Formula & Theory & Reaction energy ΔE for the diffusion step [eV] \\
\hline
Si diffusion via the O–Si⁴⁺–O path around site 30 in a-SiO2 model A (∠Si–O–Si = 127°, 132°) & HSE06 (VASP, on a learned potential's structure) & 1.50 \\
As hopping along Si⁴⁺-O-Si⁴⁺ in amorphous SiO2, model A (across 28: Si-O-Si 140°) & hybrid DFT (HSE06) & 0.220 \\